Crystal; Space group; Case; Functional; Result
trigonal MoCrS2Se2; P3m1; P_S center (next to 3 Mo), doped with 25% phosphorus; PBE+D2; theoretical gap between filled and empty levels 0.000 eV
MgTiO3; -; N_O center in a sheet, substitution level 1/18; HSE06; "theoretical gap between filled and empty levels 2.606 eV; net spin moment of the cell 1 μB; largest spin moment on one atom 0.557 μB"
rhombohedral SiSn; R-3m; Ga_Si center, substitution level 1/14; PBEsol; theoretical gap between filled and empty levels 0.000 eV
cubic Co3O4; Fd-3m; neutral V_Co center (6-fold site), periodic cell with 28 atoms; PBEsol; theoretical gap between filled and empty levels 0.000 eV